Computed values

Compound & System & Functional & Remark & Result \\
\hline
amorphous In-Ga-Zn-O (In:Ga:Zn = 10:1:1) & 13 O atoms (those within 4 Å of the defect) at an O vacancy (charge +2; the missing O was bonded to 2 In and 1 Ga; nearest metals Ga at 2.1 Å, In at 2.4 Å, In at 2.4 Å, Zn at 2.9 Å and In at 3.5 Å) & DFT (r2SCAN) & not checked against measurements; a learned potential made the glass; without the cell's charged background, about 0.2 eV higher per unit of positive charge & mean initial-state O 1s binding-energy shift (relative to the same atoms without the defect) 0.08 eV \\
amorphous In-Ga-Zn oxide (In:Ga:Zn = 1:1:4) & 84 O atoms, defect-free, quenched sample 5 & DFT (r2SCAN) & not checked against measurements; a learned potential made the glass & mean initial-state O 1s binding-energy shift (of the 4 bonded to 2 Ga and 1 Zn, relative to the mean of all) 0.13 eV; mean initial-state O 1s binding-energy shift (of the 8 bonded to 1 Ga and 2 Zn, relative to the mean of all) -0.15 eV; mean initial-state O 1s binding-energy shift (of the 12 bonded to 1 Ga and 3 Zn, relative to the mean of all) 0.18 eV; mean initial-state O 1s binding-energy shift (of the 9 bonded to 2 In and 2 Zn, relative to the mean of all) 0.09 eV; mean initial-state O 1s binding-energy shift (of the 9 bonded to 1 In, 1 Ga and 1 Zn, relative to the mean of all) -0.27 eV; mean initial-state O 1s binding-energy shift (of the 8 bonded to 1 In, 1 Ga and 2 Zn, relative to the mean of all) 0.25 eV \\